Simulation summary

When a 2-atom Mn cluster on β-Si3N4(10-10) with 4.5 NH2 and 4.5 NH per nm² (unreacted with the surface) is calculated with HSE06+D3(BJ)//r2SCAN+rVV10 (remark: the same calculation in r2SCAN+rVV10 missed its lab check; may include a change of the surface itself), the energy change on going from the flat-lying to the heaped or upright form is 0.26 eV.